Crystal	Space group	Case	Method	Result
CaIn2Ga2(100) surface	I4/mmm, #139	9.1-Å-thick slab	DFT-r2SCAN	work function φ 4.1 eV
ScNbAs	P4/nmm, #129	Ta replacing Nb (Ta_Nb), 1/8 substitution	optB88-vdW	N(E) within ~0.4 eV of E_F 0.663 states/eV per atom